DFT results

* smirnite (Bi₂O₅Te), hole carriers: r2SCAN + spin-orbit coupling thermopower at 300 K for a doping level of 1e+18 cm⁻³ 569 μV/K, thermopower at 300 K for a doping level of 1e+19 cm⁻³ 372 μV/K, thermopower at 300 K for a doping level of 1e+20 cm⁻³ 185 μV/K, thermopower at 300 K for a doping level of 1e+21 cm⁻³ 34 μV/K
* HfRhIrZn (space group F-43m): PBEsol + spin-orbit coupling energy below which phonons contribute half of the electrical resistivity at 77 K 11 meV
* AlZr₃N (space group Cmcm): r2SCAN meta-GGA rate of change of the top mode's frequency with pressure 4.9 cm-1/GPa, −d ln ω_max/d ln V 1.41, lowest mode Grüneisen parameter γ_i, excluding modes below 50 cm-1 0.6, incompressibility 145 GPa
* BaUO2(PO4)F (space group P21/c), at 300 K: r2SCAN meta-GGA 3rd-order/2nd-order force ratio in percent for thermal displacements with classical statistics 15, percentage contribution of four-phonon processes to the scattering of heat-carrying phonons 22, percentage contribution of tunneling to thermal conductivity 36
* HgSb₂ (space group P-3m1): r2SCAN meta-GGA resistivity at 300 K with current parallel to a 39 uOhm cm, ρ_c(300 K) 29 uOhm cm
* SrAu2S4 (space group I41/a): r2SCAN meta-GGA static k value 11
* Pb₂As₃O₆Br (space group P2₁/m), hole carriers: r2SCAN + spin-orbit coupling thermopower at 300 K for a doping level of 1e+18 cm⁻³ 662 μV/K, thermopower at 300 K for a doping level of 1e+19 cm⁻³ 464 μV/K, thermopower at 300 K for a doping level of 1e+20 cm⁻³ 266 μV/K, thermopower at 300 K for a doping level of 1e+21 cm⁻³ 73 μV/K
* SrSn2Te3 (space group Immm): r2SCAN and r2SCAN+rVV10 (remark: has imaginary modes) clamped-ion dielectric permittivity ε(∞) 19.5, refractive index (RI) 4.42, birefringence Δn 1.257, reflectance in the transparent region below the gap 0.398, electronic polarizability volume 41.7 Å³ per formula unit, highest polar LO phonon frequency 164 cm^-1